DFT results

We ran HSE06-D3(BJ)//r2SCAN+rVV10 on MoO2Cl2 adsorbed on a full inhibitor layer of trimethoxy(propyl)silane (bound by Si(nPr)(OMe)3 + H* → SiC5H13O2* + CH4O; 2.0 per nm²) on amorphous TiO2 with 4.1 OH per nm² (1.46 nm² cell) (remark: not checked against measurements; one patch of a glass that a learned potential made) and found that its molecular ΔE<sub>ads</sub> (negative for binding) is -1.60 eV. When gas-phase ligand exchange between Si(CH<sub>3</sub>)<sub>3</sub>(N(CH<sub>3</sub>)<sub>2</sub>) and Si<sub>2</sub>H<sub>6</sub> to give SiH(CH<sub>3</sub>)<sub>2</sub>(N(CH<sub>3</sub>)<sub>2</sub>) and CH<sub>3</sub>SiH<sub>2</sub>SiH<sub>3</sub> is calculated with r2SCAN-D4//ωB97X-D3(BJ) (remark: not checked against measurements), the enthalpy of reaction at 298 K is 7.9 kJ/mol. We ran ωB97M-V//ωB97X-D3(BJ) on gaseous InH3(OMe2) (name: (dimethyl ether)trihydridoindium) and found that its In 5p weight in the excess-electron MO of the fragmented anion is 75 %, its In 5s weight in the excess-electron MO of the fragmented anion is 12 %, its H 1s weight in the excess-electron MO of the fragmented anion is 9 % and its spatial extent (rms radius) of the excess-electron orbital in the fragmented anion is 2.2 angstrom. When Ag on Ga's site in InGaZnO4 (P2/m) (Ga and Zn ordered in rows, charge +1, spin 1/2, about Cs symmetry, nucleus: O with 1 Ga at 1.86 Å, 1 Ag at 2.00 Å and 1 Zn at 2.02 Å, 3.48 Å from the atom with the most spin, mean of 2 alike) is calculated with PBEsol on HSE06 geometries, the isotropic ¹⁷O hyperfine constant A<sub>iso</sub> is -2.06 MHz, the anisotropic ¹⁷O hyperfine coupling constant b (A∥ = a + 2b) is -9.22 MHz and the Voronoi spin population of the atom is 0.053 electrons. When a substitutional gallium impurity at the silicon site (Ga<sub>Si</sub>) in orthorhombic nickel monosilicide (Pnma) is calculated with RPBE + defect scattering theory (remark: not checked against measurements), the average residual resistivity per at.% over crystal directions, dilute limit is 1.18 μΩ cm per at.%. When gaseous Sc(iPr-guan)3 (from the crystal with space group P-1, 2 formula units per primitive cell) is calculated with rev-vdW-DF2, the dipole moment magnitude is 0.01 D, the lowest normal-mode frequency (harmonic) is 36 1/cm and the mean bond length ⟨d(Sc–N)⟩ is 2.230 angstrom. We ran ωB97M-V//ωB97X-D3(BJ) on the gas-phase dissociation SnMe3F⁺ → SnMe3⁺ + F (remark: not checked against measurements) and found that its energy of dissociation at 0 K is 2.41 eV. When gaseous Mo(NH3) (name: amminemolybdenum) is calculated with binary-encounter-Bethe (BEB) theory on Hartree-Fock orbitals with an ωB97M-V threshold (remark: not checked against measurements; Hartree-Fock's electronic state may differ from DFT's; a ground state's spin is unsure), the σ<sub>ion</sub> (total, electron impact, 50 eV) is 10.3 Å², the σ<sub>ion</sub> (total, electron impact, 70 eV) is 10.3 Å², the σ<sub>ion</sub> (total, electron impact, 100 eV) is 9.67 Å², the σ<sub>ion</sub> (total, electron impact, 200 eV) is 7.43 Å², the σ<sub>ion</sub> (total, electron impact, 500 eV) is 4.30 Å² and the σ<sub>ion</sub> (total, electron impact, 1000 eV) is 2.59 Å².